DFT results

formula  symmetry  system  method  remark  effective mass of electrons [m₀]
Sc2AlN3  Immm, orthorhombic  fixed Sc2GaN3 cell  DFT (PBE)  -  0.34
ScAlO3  R3c, rhombohedral  -  mBJ  doubtful  3.19
Li4AsH  I41/a, tetragonal  -  AM05  -  0.31
SnSrTi2O6  P4mm  -  DFT (PBE)  doubtful  0.73
LiInO2  R-3m, rhombohedral  -  DFT (PBEsol)  -  0.31
Al2O3  R3m  -  DFT (PBE)  -  0.35
KLaNBr  R3m  -  DFT (PBEsol)  -  0.43
half-Heusler HfPtSn  -  -  DFT (PBE)  -  0.76